* SiBr2(OCH3)2 + CH3OH → SiBr(OCH3)3 + HBr protolysis transition state in the gas phase, along the singlet reaction coordinate: ωB97X-D3(BJ) d(H–Br) of the forming bond 1.99 Å, Mayer's bond order for the nascent hydrogen-bromine bond 0.26